Calculated properties

crystal	symmetry	functional	density of states within about 0.2 eV of the Fermi level [states/eV per atom]	spin polarisation near the Fermi level [%]	largest spin moment on one atom [μB]
Hf2VSeS5	Cm	GGA-PBEsol	0.458	94.26	1.413